First-principles data

Within HSE06, SrTaO$_2$ [C2/m, monoclinic] (remark: doubtful: a missing or small moment may come from starting with too little spin, or none) is found to have a theoretical band gap of 0.00 eV. Within HSE06, Y$_2$Sc$_2$GaN$_5$ [Immm, orthorhombic] (same cell size and shape as Y$_2$Sc$_2$InN$_5$) is found to have a theoretical band gap of 1.56 eV. La$_3$RuBi [R3m, rhombohedral] was studied in HSEsol+SOC, where its theoretical band gap equals 0.00 eV. Within r2SCAN+SOC, Mg$_2$HgZn$_2$Te$_5$ [R3m, rhombohedral] (at p = 2 GPa) is found to have a theoretical band gap of 0.93 eV.